First-principles data

We ran r2SCANh on InS [Pnnm] and found that its median energy of the optical transitions is 5.276 eV.
We ran rev-vdW-DF2 on a 2D sheet of CaTlSCl (two monolayers in the same orientation, thallium above sulfur) (remark: doubtful) and found that its ionization energy is 7.10 eV.
When Ru2P2SeS [P-1] (4 + 4 superlattice) is calculated with GGA-PBEsol, the volume is 15.4 Å³ per atom.
When TiAuGeSi [P4/nmm] is calculated with r²SCAN, the density of states within about 0.4 eV of the Fermi level is 0.484 states/eV per atom.
When In2AlGaN3As [P3m1] (2 + 2 superlattice) is calculated with MACE-MPA-0 (machine-learned potential), the volume is 16.3 Å³ per atom.
We ran GGA-PBEsol on CoNiSi2 [P21/m, #11] (superlattice, 4/4 stacking) and found that its density is 6.512 g/cm³, its mean distance to the nearest neighbour is 2.318 Å, its lattice constant a is 4.707 Å, its lattice constant b is 2.823 Å, its lattice constant c is 13.34 Å and its β of the conventional cell is 90.02 °.
We ran r²SCAN on Cu3Ag3Sn2 [P21/m, #11] (superlattice, 2/2 stacking) and found that its density of states within about 0.4 eV of the Fermi level is 0.266 states/eV per atom.
When Ta4CuGa [I422, #97] is calculated with v2-sregTM, the computed band gap is 0.00 eV.
We ran PBEsol+DMFT on Fe3CoPt2 [P2/m] and found that its largest lasting moment of a d shell in the paramagnet is 2.424 μB and its largest instantaneous moment of a d shell is 2.709 μB.
When Cs2MnCdBr6 [P-3m1, #164] (superlattice, 1/1 stacking) is calculated with GGA-PBEsol, the formation energy is -1.37 eV per atom.
We ran MACE-MPA-0 (machine-learned potential) on Ti6MoFe [Pm-3, #200] and found that its formation energy is -0.02 eV per atom.
We ran GGA-PBEsol on TiGaRuIr [P3m1, #156] (superlattice, 3/3 stacking) and found that its elastic Debye temperature is 419.3 K.